Simulation summary

Crystal & System & Theory & Remark & Long-range migration barrier from the lowest-energy site, charge state +1 [eV] \\
\hline
H_i in a-InGaZnO$_{4}$ (quench rate 270 K/ps) & S5 (168-atom structural model) & DFT (r2SCAN) & a learned potential made the glass; the activation energy is too high, to judge by measurements & 1.09 \\